Simulation summary

At the DD-RSH-CAM with spin-orbit coupling level, WSi2N4 [P6_3/mmc] shows a computed E_gap of 3.30 eV. According to r2SCAN+rVV10, CsIn2Sb2 [P-3m1] has a computed E_gap of 0.00 eV. According to DFT-r2SCAN, Sr2ZrTi(BO3)4 [P-1] has a computed E_gap of 3.64 eV. At the r2SCAN+D4 level, GeBr2 [R-3m] shows a computed E_gap of 2.49 eV. According to DFT-r2SCAN, SrAlSi5 [Pnma] has a computed E_gap of 0.00 eV. According to DFT-HSE06, B6TeO12 [R-3] has a computed E_gap of 5.60 eV. At the HSE06 with spin-orbit coupling level, AlSiTe [R-3m] shows a computed E_gap of 1.40 eV. At the G0W0 with spin-orbit coupling level, Cs4Sn2Br3Cl9 [P4mm] shows a computed E_gap of 4.84 eV.